Ce-doped o-HfO2 (Pca2₁) at 12.5% of the cation sites, with the dopants layered in successive adjacent cation planes perpendicular to b (zero stress, Hf28Ce4O64 supercell, homogeneous switching with the polar and spacer layers exchanging roles) was studied in HSE06 on r²SCAN+rVV10 geometries (remark: another path to the same state is lower), where its calculated band gap (at the transition state) equals 4.0 eV.
Within transition-state theory on ωB97M-V//r²SCAN+rVV10, the reaction O-H* + SiH3Cl → O-SiH2Cl* + H2 on methylated amorphous SiO2 (a model of SiOCH), with 2.8 Si-CH3 and 1.4 OH per nm² (1.45 nm² cell, gas at 10 Pa) (remark: r2SCAN+rVV10 missed its lab check on sticking probabilities; one patch of a glass that a learned potential made; the slab may have a lower form; with estimated vibrations) is found to have a log10 of the net rate per site in s⁻¹, ignoring competing reactions (150 °C) of -13.2, a log10 of the net rate per site in s⁻¹, ignoring competing reactions (250 °C) of -10.6, a log10 of the net rate per site in s⁻¹, ignoring competing reactions (350 °C) of -8.8 and a log10 of the net rate per site in s⁻¹, ignoring competing reactions (450 °C) of -7.5.
Within RPBE + harmonic transition-state theory on rescaled rev-vdW-DF2 geometries and vibrations, the outward H diffusion step at the IrAl(110) surface terminated by Al and Ir (the most weakly bound atom of an adsorbed layer of 9.8 H atoms/nm² (5 per cell), with the others left on the surface, from its most stable site 2.15 to 4.3 Å deep to that up to 2.15 Å deep, no tunneling) (remark: not checked against measurements) is found to have a log10 of the rate constant in s⁻¹ (200 °C) of 10.4, a log10 of the rate constant in s⁻¹ (300 °C) of 10.9 and a log10 of the rate constant in s⁻¹ (400 °C) of 11.2.
P42/nmc tetragonal HfO2, Nd on 6.25% of cation sites, compensating O vacancies on 1.56% of O sites (in-plane cell vectors of the polar phase's (111) plane scaled by -2% biaxial strain, own orientation of lowest energy, one special quasi-random Hf30Nd2O63 cell) was studied in PBEsol (remark: the same calculation in r2SCAN+rVV10 missed its lab check; the tetragonal cell is distorted, and is tetragonal only on average; linear only in small fields), where its mean static permittivity (at fixed strain) equals 31.5, its static permittivity normal to the film (at fixed strain, with its fourfold axis at about 55° to the film's normal) equals 37.3, its lowest principal static permittivity (at fixed strain) equals 26.0, its middle principal static permittivity (at fixed strain) equals 28.0 and its highest principal static permittivity (at fixed strain) equals 40.3.
Within harmonic transition-state theory on r²SCAN+rVV10//rev-vdW-DF2, CH2C(CH2)NH2* → CH2C(CH2)NH* + H* on the Al-terminated θ-CuAl2(001) surface (remark: the same calculation in rev-vdW-DF2 missed its lab check on barriers; the surface itself rearranges) is found to have a log10 of the backward rate constant in s⁻¹ (300 °C, per site at unit coverages) of -2.1.
Within r²SCAN+rVV10, WCl5 adsorbed on a full inhibitor layer of acetylacetone (enol) (bound by Hacac + NH2* → C5H7O2* + NH3; 3.4 per nm²) on a-Si3N4 slab terminated by NH2 (4.3 nm⁻²) and NH (4.3 nm⁻²) (A = 1.16 nm² per cell) (remark: not checked against measurements; one patch of a glass that a learned potential made; the slab has a lower form) is found to have a molecular adsorption energy (negative if bound) of -1.69 eV.
Sb at the Ge position (SbGe) in α-germanium monoselenide (#62) was studied in DD-RSH-CAM (remark: this method missed its lab check), where its highest stable charge equals 1 e and its lowest stable charge equals -1 e.
Within r²SCAN on r²SCAN+rVV10 geometries, the reaction Si-O + HF → Si-F + H-O of one molecule with one Si-O bond in amorphous silicon oxycarbide with 9% C and no H (modelled as Si42C10O64) (lowest found in a search over such bonds) (remark: barely checked against measurements; the glass is a bond-switching model; probably about 0.2 eV too low, to judge by coupled cluster on molecules) is found to have a transition-state energy (relative to the free gas and the empty glass) of 0.10 eV.